Simulation summary

Q: What does DFT-r2SCAN give for BiNaSe$_2$ [R$\bar{3}$m]?
A: The total magnetic moment per atom is 0.0 μB/atom.

Q: What does DFT-r2SCAN give for Cu$_2$IrSc$_3$ [P$\bar{3}$m1]?
A: The V/N is 17 Å^3/atom.

Task: estimate the r2SCAN+rVV10 result for a neutral Ag vacancy in GaAgSeS [Cc] (Ag-rich).
Answer: energy of formation 0.8 eV

Task: estimate the DFT-r2SCAN result for the (001) surface of Nb$_2$Ti [C2/m].
Answer: vacuum work function 4.6 eV

Task: estimate the DFT-r2SCAN result for the (010) surface of coesite (silicon(IV) oxide) [C2/c] (remark: may be polar).
Answer: E$_{surf}$ 2.6 J m-2
In the lab, SiO2 (amorphous) shows a mean surface energy of 0.27 J/m² (surface enthalpy).

Q: What does r2SCAN+rVV10 give for CuGa3As2Te2 [C2]?
A: The V/N is 25 Å^3/atom.

Task: estimate the r2SCAN+U result for Mo$_2$FeKO$_8$ [C2/c].
Answer: largest local moment 4.04 μ_B, magnetization 0.00 T and energy advantage of parallel spin alignment over the best alternative arrangement -1 meV per magnetic atom

Task: estimate the r2SCAN+rVV10 result for Ca2Zn3Ge [Pmc21].
Answer: elongation of the equilibrium morphology 1.16, flatness of the Wulff construction 1.09, area fraction of the dominant facet family in the Wulff shape 39 %, surface energy weighted by Wulff facet area fractions 1.012 J m-2, energy of formation of a 5 nm nanocrystal -0.292 eV/atom and ECS sphericity 0.93

Q: What does r2SCAN+rVV10 give for the (110) surface of Au$_7$Mg [Fm$\bar{3}$m]?
A: The vacuum work function is 4.8 eV.

Q: What does DFT-r2SCAN give for the (102) surface of Ni$_4$DyAs$_3$ [P4/mmm] (remark: on (102), nearest to Ni)?
A: The CH$_4$ dissociated-state energy with the fragments next to each other (r2SCAN meta-GGA) is 1.27 eV.

Task: estimate the r2SCAN+rVV10 result for AgBiOSe [P4/nmm].
Answer: V/N 19 Å^3/atom

Task: estimate the r2SCAN+rVV10 result for the (301) surface of Bi3SbS6 [P21/m].
Answer: E$_{surf}$ 0.4 J m-2

Q: What does a fit to the RPA's screening (on r2SCAN's bands) give for Ba2BiInSe5 [Cmc21]?
A: The screening wavenumber is 1.19 Å⁻¹.

Q: What does r2SCAN+rVV10 give for a Mg interstitial in SnGa$_4$Sb$_2$Te [I$\bar{4}$2m] (remark: with one Ga atom pushed out of its site)?
A: The single-Mg insertion potential is -0.49 V and the partial atomic volume of a single added Mg atom is 25.7 Å3.

Q: What does DFT-r2SCAN give for LaCu3 [Pnma]?
A: The ΔH$_f$ is -0.1 eV/atom.

Task: estimate the r2SCAN with the RPA's correction result for PdCu2 [I4/mmm].
Answer: RPA-corrected average energy of a set of vacancies 1.04 eV

Q: What does DFT-HSE06 give for SnSb2Te4 [R-3m]?
A: The calculated minimum direct energy gap is 0.47 eV and the bandgap calculated with spin–orbit coupling (SOC) is 0.11 eV.

Q: What does DFT-r2SCAN give for a dilute Sb solute in Ti8C2N [C2/m]?
A: The Sb solution energy E$_{sol}$ is 1.06 eV, the enthalpy of solution of Sb at saturation is 2.83 eV and the ΔV per Sb atom is 3.4 Å3.

Q: What does PBEsol against the same mixture relaxed again give for Ir$_2$Nb$_2$Pr [I4/mmm] (compare: mixture)?
A: The energy above the competing phase assemblage at the GGA-PBEsol level is 17 meV per atom.

Task: estimate the DFT-r2SCAN result for the (11$\bar{2}$0) surface of BaCa$_6$O$_{17}$P$_4$ [R$\bar{3}$m].
Answer: VBM depth below vacuum 3.8 eV

Task: estimate the DFT-r2SCAN result for CoTiGe [P$\bar{6}$2m].
Answer: V/N 14 Å^3/atom

Task: estimate the DFT-r2SCAN result for PtSc$_2$Ge [P2$_1$/m].
Answer: ΔH$_f$ -1.1 eV/atom

Q: What does DFT-r2SCAN give for AlGaCu$_2$Se$_4$ [I$\bar{4}$]?
A: The ΔH$_f$ is -0.7 eV/atom.

Q: What does DFT-r2SCAN give for the (111) surface of Co$_4$MnNb [F$\bar{4}$3m]?
A: The r²SCAN ΔE$_{ads}$(O) is -1.709 eV.

Task: estimate the RPBE result for the (31$\bar{2}$) surface of TaTi$_4$C$_4$ [C2/m].
Answer: energy of nitrogen adsorption with the revised Perdew–Burke–Ernzerhof (RPBE) functional -2.65 eV

Task: estimate the DFT-PBEsol result for In$_6$ZrCe [P4/mmm].
Answer: modulus of rigidity 36 GPa and tensile modulus 93 GPa

Task: estimate the r2SCAN+U result for the (100) surface of Ca5Y3Mn3Ti5O24 [P1].
Answer: adsorption energy for NH$_3$ bound to a cationic metal or metalloid centre -1.09 eV

Q: What does the study of doping limits (r2SCAN, against HSE06's band edges) give for calcium ethanedioate [Pmna]?
A: The n-type doping limit below the conduction band minimum is 0.29 eV.

Q: What does DFT-r2SCAN give for the (100) surface of Nb$_2$Sr$_3$O$_7$ [I4/mmm]?
A: The vacuum work function is 2.1 eV.

Task: estimate the DFT-r2SCAN result for Li$_5$GeAs$_3$ [C2/m] (no spin).
Answer: theoretical density 3.34 g/cm³ and cohesive energy of the solid 2.92 eV/atom
Experiment gives Li5GeAs3 (Fm-3m) a density of 3.27 g/cm³ (x-ray density).

Task: estimate the r2SCAN+rVV10 result for Er2SnTe [I41/amd].
Answer: V/N 29 Å^3/atom

Q: What does DFT-r2SCAN give for Ru$_3$Ni [Fm$\bar{3}$m]?
A: The total magnetic moment per atom is 0.7 μB/atom.